- S6 Sr1 W2 in C2/m, no. 12: r2SCAN-L energy at which optical absorption first reaches 10 per micrometre 1.125 eV, reflectivity at 589 nm 31.94 %, index of refraction n for 589 nm light 3.032, extinction coefficient at 589 nm 1.250, index of refraction n for 193 nm light 1.727, extinction coefficient at 193 nm 1.625
- SiO2 in P6322, -2.4% uniaxial strain along [11-20], other dimensions held: TASK energy at which optical absorption first reaches 10 per micrometre 10.84 eV, reflectivity at 589 nm 2.471 %, index of refraction n for 589 nm light 1.373, extinction coefficient at 589 nm 0.000, index of refraction n for 193 nm light 1.429, extinction coefficient at 193 nm 0.000 [measured: unstrained SiO2 (quartz, P3121): refractive index = 1.544 (at 589 nm, birefringent)]
- Al1 Fe1 O3 in R3̄c, no. 167: r2SCAN meta-GGA energy at which optical absorption first reaches 10 per micrometre 2.322 eV, reflectivity at 589 nm 21.52 %, index of refraction n for 589 nm light 2.716, extinction coefficient at 589 nm 0.183, index of refraction n for 193 nm light 1.695, extinction coefficient at 193 nm 0.942
- Cu2 Ge1 S1 Se2 in Cmc2₁, no. 36: GGA-PBEsol energy at which optical absorption first reaches 10 per micrometre 0.916 eV, reflectivity at 589 nm 35.63 %, index of refraction n for 589 nm light 3.218, extinction coefficient at 589 nm 1.485, index of refraction n for 193 nm light 2.209, extinction coefficient at 193 nm 1.796
- As2 C1 K2 in I4/mmm, no. 139: GGA-PBEsol energy at which optical absorption first reaches 10 per micrometre 1.583 eV, reflectivity at 589 nm 28.08 %, index of refraction n for 589 nm light 2.620, extinction coefficient at 589 nm 1.212, index of refraction n for 193 nm light 1.575, extinction coefficient at 193 nm 1.007
- Ag2 Hg1 S4 Si1 in Pmn2₁, no. 31, -4.5% biaxial strain in the (001) plane, other dimensions held: PBE0 energy at which optical absorption first reaches 10 per micrometre 3.768 eV, reflectivity at 589 nm 18.59 %, index of refraction n for 589 nm light 2.516, extinction coefficient at 589 nm 0.000, index of refraction n for 193 nm light 2.800, extinction coefficient at 193 nm 1.352
- Al2 Ge1 S1 in I4̄2d, no. 122, at 2 GPa: TASK energy at which optical absorption first reaches 10 per micrometre 3.173 eV, reflectivity at 589 nm 24.63 %, index of refraction n for 589 nm light 2.970, extinction coefficient at 589 nm 0.000, index of refraction n for 193 nm light 1.955, extinction coefficient at 193 nm 2.248
- Ca3 N2 in P6₃/mmc, no. 194: r2SCAN meta-GGA energy at which optical absorption first reaches 10 per micrometre 2.574 eV, reflectivity at 589 nm 21.59 %, index of refraction n for 589 nm light 2.729, extinction coefficient at 589 nm 0.126, index of refraction n for 193 nm light 1.741, extinction coefficient at 193 nm 0.668
- pyrite-type GeN₂: HSE06 hybrid DFT energy at which optical absorption first reaches 10 per micrometre 5.120 eV, reflectivity at 589 nm 17.18 %, index of refraction n for 589 nm light 2.416, extinction coefficient at 589 nm 0.000, index of refraction n for 193 nm light 3.069, extinction coefficient at 193 nm 0.386
- wolframite InNbO₄, +1.5% uniaxial strain along [010], other dimensions held: r2SCAN meta-GGA energy at which optical absorption first reaches 10 per micrometre 4.161 eV, reflectivity at 589 nm 15.69 %, index of refraction n for 589 nm light 2.312, extinction coefficient at 589 nm 0.000, index of refraction n for 193 nm light 1.885, extinction coefficient at 193 nm 1.325
- Be1 Cd3 Se2 Te2 in Pmm2, no. 25: rSCAN energy at which optical absorption first reaches 10 per micrometre 2.534 eV, reflectivity at 589 nm 25.03 %, index of refraction n for 589 nm light 2.985, extinction coefficient at 589 nm 0.217, index of refraction n for 193 nm light 1.735, extinction coefficient at 193 nm 2.067
- Ge2Bi2S5 in P-3m1, +2.4% biaxial strain in the (0001) plane: optPBE-vdW energy at which optical absorption first reaches 10 per micrometre 1.524 eV, reflectivity at 589 nm 52.84 %, index of refraction n for 589 nm light 5.688, extinction coefficient at 589 nm 1.875, index of refraction n for 193 nm light 0.653, extinction coefficient at 193 nm 1.336
- La2PbI2 in R-3m, -1% biaxial strain in the (001) plane: r2SCAN+D3(BJ) energy at which optical absorption first reaches 10 per micrometre 0.704 eV, reflectivity at 589 nm 24.54 %, index of refraction n for 589 nm light 2.610, extinction coefficient at 589 nm 0.896, index of refraction n for 193 nm light 1.546, extinction coefficient at 193 nm 1.793
- Ni1 Pt1 Si2 Ti2 in R3m, no. 160: HSE06 hybrid DFT energy at which optical absorption first reaches 10 per micrometre 1.970 eV, reflectivity at 589 nm 50.66 %, index of refraction n for 589 nm light 5.763, extinction coefficient at 589 nm 0.992, index of refraction n for 193 nm light 1.895, extinction coefficient at 193 nm 2.203
- GaAl2B2P5 in R3m: GGA-PBEsol energy at which optical absorption first reaches 10 per micrometre 2.757 eV, reflectivity at 589 nm 32.84 %, index of refraction n for 589 nm light 3.682, extinction coefficient at 589 nm 0.101, index of refraction n for 193 nm light 1.532, extinction coefficient at 193 nm 2.988
- Ag1 Ca2 Cl6 Li1 in R3, no. 146, at 0.5 GPa: HSE06 hybrid DFT energy at which optical absorption first reaches 10 per micrometre 6.855 eV, reflectivity at 589 nm 7.041 %, index of refraction n for 589 nm light 1.722, extinction coefficient at 589 nm 0.000, index of refraction n for 193 nm light 2.130, extinction coefficient at 193 nm 0.089
- Mg1 O6 W1 Zn2 in P2₁/c, no. 14: r2SCAN meta-GGA energy at which optical absorption first reaches 10 per micrometre 3.406 eV, reflectivity at 589 nm 18.02 %, index of refraction n for 589 nm light 2.476, extinction coefficient at 589 nm 0.000, index of refraction n for 193 nm light 1.605, extinction coefficient at 193 nm 0.589
- Cl1 Ga1 Se1 in Pmmn, no. 59: rev-vdW-DF2 energy at which optical absorption first reaches 10 per micrometre 2.172 eV, reflectivity at 589 nm 30.96 %, index of refraction n for 589 nm light 3.453, extinction coefficient at 589 nm 0.422, index of refraction n for 193 nm light 2.013, extinction coefficient at 193 nm 1.595
- Be3 Cd5 S7 Te1 in Cm, no. 8: GGA-PBEsol energy at which optical absorption first reaches 10 per micrometre 2.925 eV, reflectivity at 589 nm 23.99 %, index of refraction n for 589 nm light 2.915, extinction coefficient at 589 nm 0.110, index of refraction n for 193 nm light 2.326, extinction coefficient at 193 nm 2.121
- Al1 Ga4 In3 N8 in Pm, no. 6: GGA-PBEsol energy at which optical absorption first reaches 10 per micrometre 2.745 eV, reflectivity at 589 nm 20.98 %, index of refraction n for 589 nm light 2.643, extinction coefficient at 589 nm 0.328, index of refraction n for 193 nm light 2.354, extinction coefficient at 193 nm 1.312
- O4 Pb3 Zn1 in Amm2, no. 38: HSE06 hybrid DFT energy at which optical absorption first reaches 10 per micrometre 2.632 eV, reflectivity at 589 nm 20.37 %, index of refraction n for 589 nm light 2.642, extinction coefficient at 589 nm 0.092, index of refraction n for 193 nm light 2.060, extinction coefficient at 193 nm 1.251
- O6 Si2 Sn1 Zn1 in R3, no. 146: rev-vdW-DF2 energy at which optical absorption first reaches 10 per micrometre 3.047 eV, reflectivity at 589 nm 13.26 %, index of refraction n for 589 nm light 2.145, extinction coefficient at 589 nm 0.000, index of refraction n for 193 nm light 2.050, extinction coefficient at 193 nm 0.789
- Al1 Be1 Ir1 Zr1 in F4̄3m, no. 216: HSE06 hybrid DFT energy at which optical absorption first reaches 10 per micrometre 1.765 eV, reflectivity at 589 nm 53.65 %, index of refraction n for 589 nm light 5.594, extinction coefficient at 589 nm 2.189, index of refraction n for 193 nm light 1.618, extinction coefficient at 193 nm 2.653
- Ag3 Cu1 S2 in I4₁/a, no. 88, +1.6% biaxial strain in the (001) plane, other dimensions held: r2SCAN meta-GGA energy at which optical absorption first reaches 10 per micrometre 2.103 eV, reflectivity at 589 nm 33.87 %, index of refraction n for 589 nm light 3.720, index of refraction n for 193 nm light 1.675, extinction coefficient at 193 nm 1.668